{"compound": "alpha-zirconium diiodide", "space_group": "P2_1/m, No. 11", "system": "O_I defect, Wyckoff position 2e at (0.95, 0.25, 0.65)", "method": "r2SCAN+rVV10 with HSE06 band edges", "remark": "further charges may be stable", "transition level above valence band (+1/0) [eV]": 0.50, "transition level below conduction band (+1/0) [eV]": 0.15}
{"compound": "monoclinic fergusonite lutetium niobate", "system": "Ti_Nb defect", "method": "HSE06", "remark": "further charges may be stable", "transition level above valence band (+1/-1) [eV]": 0.96, "transition level below conduction band (+1/-1) [eV]": 4.27}
{"compound": "Ba2LaSbO6", "space_group": "R-3, No. 148", "system": "Vac_Ba defect", "method": "r2SCAN with HSE06 band edges", "remark": "further charges may be stable", "transition level above valence band (+2/-1) [eV]": 0.46, "transition level below conduction band (+2/-1) [eV]": 5.40, "transition level above valence band (-1/-2) [eV]": 1.09, "transition level below conduction band (-1/-2) [eV]": 4.76}
{"compound": "Cd7ZnTe8", "space_group": "F-43m, No. 216", "system": "Cd_i defect", "method": "HSE06", "remark": "further charges may be stable", "transition level above valence band (+2/0) [eV]": 1.33, "transition level below conduction band (+2/0) [eV]": 0.27}
{"compound": "aluminum nitride (AlN)", "space_group": "P4_2/mnm, No. 136", "system": "Mg_Al defect", "measured": "AlN (P63mc): defect level above the valence band 630 meV (for Mg, acceptor, activation energy); AlN (wurtzite, P63mc): defect level above the valence band 510 meV (for Mg, acceptor activation energy)", "method": "DD-RSH-CAM", "remark": "further charges may be stable", "transition level above valence band (0/-1) [eV]": 1.45, "transition level below conduction band (0/-1) [eV]": 4.68}
{"compound": "Ga4SnSb2Se", "space_group": "I-42m", "system": "Se vacancy", "method": "DD-RSH-CAM", "transition level above valence band (0/-2) [eV]": 0.50, "transition level below conduction band (0/-2) [eV]": 0.24}
{"compound": "wurtzite GaN", "space_group": "P63mc", "system": "Mn on Ga's site next to a vacancy of N", "method": "HSE06", "transition level above valence band (+3/+2) [eV]": 0.38, "transition level below conduction band (+3/+2) [eV]": 2.81, "transition level above valence band (+2/+1) [eV]": 0.63, "transition level below conduction band (+2/+1) [eV]": 2.56, "transition level above valence band (+1/0) [eV]": 0.82, "transition level below conduction band (+1/0) [eV]": 2.38}
{"compound": "monoclinic silicon arsenide", "system": "Vac_As defect, Wyckoff site 4i, x = 0.35, y = 0, z = 0.95", "method": "HSE06", "remark": "further charges may be stable", "transition level above valence band (+1/0) [eV]": 0.17, "transition level below conduction band (+1/0) [eV]": 1.35, "transition level above valence band (0/-1) [eV]": 0.56, "transition level below conduction band (0/-1) [eV]": 0.96}
{"compound": "magnesia (MgO)", "system": "Au_i defect", "method": "HSE06", "remark": "further charges may be stable", "transition level above valence band (0/-1) [eV]": 5.42, "transition level below conduction band (0/-1) [eV]": 1.13}
{"compound": "MgCdO2", "space_group": "Cm, No. 8", "system": "In_Cd defect, position 2a, x/a = 0.51, y/b = 0, z/c = 0.51", "method": "r2SCAN with HSE06 band edges", "transition level above valence band (+1/0) [eV]": 2.36, "transition level below conduction band (+1/0) [eV]": 0.06}
{"compound": "Ag3NbS4", "space_group": "P-43m, No. 215", "system": "W_Nb defect", "method": "DD-RSH-CAM", "transition level above valence band (+1/0) [eV]": 1.47, "transition level below conduction band (+1/0) [eV]": 1.92, "transition level above valence band (0/-1) [eV]": 2.81, "transition level below conduction band (0/-1) [eV]": 0.58}
{"compound": "MgZn2Te3", "space_group": "Cc, No. 9", "system": "Al_Zn defect, position 4a, x/a = 0.0, y/b = 0.42, z/c = -0.0", "method": "DD-RSH-CAM", "transition level above valence band (+1/-1) [eV]": 2.57, "transition level below conduction band (+1/-1) [eV]": 0.56}
{"compound": "Te2SeO7", "space_group": "Pmn2_1, No. 31", "system": "Sb_Te defect", "method": "r2SCAN+rVV10 with HSE06 band edges", "transition level above valence band (+1/-1) [eV]": 1.78, "transition level below conduction band (+1/-1) [eV]": 2.77}
{"compound": "Y2ScInS6", "space_group": "R3, No. 146", "system": "F_S defect, crystallographic site 9b, atomic coordinates (0.04, 0.35, 0.77)", "method": "HSE06", "transition level above valence band (+1/-1) [eV]": 2.45, "transition level below conduction band (+1/-1) [eV]": 0.20}
{"compound": "wurtzite BeO", "space_group": "P63mc", "system": "interstitial Cu", "method": "HSE06", "remark": "further charges may be stable", "transition level above valence band (0/-1) [eV]": 7.37, "transition level below conduction band (0/-1) [eV]": 2.21}
{"compound": "SbAs3Se6", "space_group": "P2_1/m, No. 11", "system": "Sn_Sb defect", "method": "HSE06", "remark": "further charges may be stable", "transition level above valence band (+1/-1) [eV]": 0.06, "transition level below conduction band (+1/-1) [eV]": 0.88}